{"formula": "low-density a-InGaZnO4 (ρ = 5.53 g/cm³)", "case": "Ga atom (bonded to 4 O; 2.90 Å from the defect) at interstitial H (charge -1; as a hydroxyl; nearest metals Zn at 2.4 Å, In at 2.5 Å, In at 2.5 Å, In at 2.6 Å and Ga at 2.9 Å)", "xc": "r2SCAN", "remark": "not checked against measurements; a learned potential made the glass; it may ionize in a larger cell; metals trap two of the electrons, and in HSE06 such forms are almost never as stable as charge +1; without the cell's charged background, about 0.2 eV higher per unit of positive charge; with the core hole its sign may differ", "initial-state Ga 1s binding energy relative to the average for gallium in the defect-free film [eV]": 0.08, "Ga 1s binding energy shift in the initial-state approximation, relative to the same atom without the defect [eV]": -0.14}